Task: estimate the PBE result for SiGeO4(1 0 0) in Cmmm, no. 65 (6.1 Å film).
Answer: surface energy σ 0.74 J m⁻²

Q: What does PBEsol give for KH2N(1 0 0) in P42/ncm, no. 138 (7.4 Å film)?
A: The surface energy σ is 0.14 J m⁻².

Task: estimate the MACE-MPA-0 (machine-learned potential) result for In3ScFe2S8 in R-3m, no. 166.
Answer: formation energy from the elements -0.67 eV atom⁻¹

Q: What does HSE03 give for SnBiSbTe4 in R3m?
A: The theoretical smallest direct gap is 0.384 eV.

Q: What does PBE give for antimony substituting for bismuth (SbBi) in NiAs-type platinum monobismuthide (1 in 16)?
A: The density of states within about 0.4 eV of the Fermi energy is 0.454 states/eV per atom.

Q: What does LDA give for silver substituting for cadmium (AgCd) in H2CdO2 in P-3m1, no. 164 (25% Ag)?
A: The cell spin magnetic moment is 1 μ_B and the highest spin magnetic moment among all atomic sites is 0.420 μ_B.

Task: estimate the PET-OMAD-S (machine-learned potential) result for Ag3Ni(1 1 1) in Pm-3m, no. 221 (9.0 Å film).
Answer: surface energy σ 1.16 J m⁻²

In the lab, bulk MgTe (β, wurtzite, P63mc) shows a band gap of 3.49 eV (direct).
Q: What does PBE0@PBE give for wurtzite magnesium telluride(11-20) in P63mc, no. 186 (13.7 Å film)?
A: The theoretical energy band gap is 4.08 eV.

Task: estimate the PBEsol result for NiMgO2(11-20) in R-3m, no. 166 (8.9 Å film).
Answer: highest spin magnetic moment among all atomic sites 1.511 μ_B

Q: What does LDA give for SnZn2GeO6 in R3, no. 146 (remark: doubtful: it includes the strain energy of another functional's geometry)?
A: The energy of mixing ΔE_mix (reference states: ZnSnO3 and ZnGeO3, both in space group R-3) is 11.45 meV atom⁻¹.

Measurements on CaSiO3 (wollastonite, P-1) find a formation enthalpy of -1630 kJ/mol (298 K, derived from reaction equilibria, phase equilibrium experiments).
Task: estimate the PBE result for monocalcium silicate in R-3c, no. 167.
Answer: formation energy from the elements -2.75 eV atom⁻¹

Experiment gives BeO (P63mc) an electron affinity of 1.5 eV.
Task: estimate the LDA result for the (10-10) surface of wurtzite BeO in P63mc (9.3 Å film).
Answer: EA 0.70 eV